r2SCAN+rVV10 predicts that Ti2SbSe2 in R-3m, no. 166 has a Sb NQCC (absolute value) of 195 MHz, a frequency of the uppermost Sb NQR line of 58.5 MHz, an EFG Vzz (Se) of -0.05 ×10²¹ V/m² and a (Vxx − Vyy)/Vzz at the Se site of 0.00.
DFT-r2SCAN gives Ac2WN4 in C2/m, no. 12 an Ac 6d electron count per atom (filled states) of 1.3, an Ac 6d-band center vs. VBM (occupied states) of -2.37 eV, an Ac 5f electron count per atom (filled states) of 0.4, an Ac 5f-band center vs. VBM (occupied states) of -1.89 eV, a W 5d electron count per atom (filled states) of 3.7 and a W 5d-band center vs. VBM (occupied states) of -3.37 eV.
DFT-r2SCAN gives CaYPtZn in Amm2 a real permittivity ε′ at 633 nm of -8.6 and an imaginary part of the dielectric function at 633 nm of 14.
DFT-r2SCAN predicts that Na3Er2PuS6 in C2/m, no. 12 has a total magnetic moment without the 4f contribution of 0.00 μB per formula unit.
r2SCAN+U gives Sr2FeSnO6 in Fm-3m, no. 225 a theoretical full band gap of the gapped spin channel of 2.15 eV.
Experiment gives PuMn2 (Cu2Mg type, Fd-3m) a density of 11.95 g/cm³ (X-ray). DFT-r2SCAN predicts that PuMn2 in R-3m, no. 166 has a modulus of elasticity in shear of 49.5 GPa, a Young's modulus of elasticity of 117 GPa, a lateral contraction ratio ν of 0.18, a crystallographic density Dx of 10.8 g/cm^3, an inverse volume compressibility of 60.8 GPa and an elastic anisotropy (universal index) of 0.20.
DFT-r2SCAN gives LiCaSi2 in Pnma, no. 62 an ε2 at 3 eV excluding the intraband (Drude) term of 12 and an ε2 at 5 eV excluding the intraband (Drude) term of 8.5.
DFT-r2SCAN gives Y3Co2Ge3 in Cmcm a bulk modulus of 98 GPa.